Calculated properties

InAl₃Ga₄Sb₈ (R3m) | DFT (r2SCAN) (remark: doubtful: it includes the strain energy of another functional's geometry) | ΔE_mix vs. R3m GaAlSb₂ and R3m GaInSb₂ 2.508 meV/atom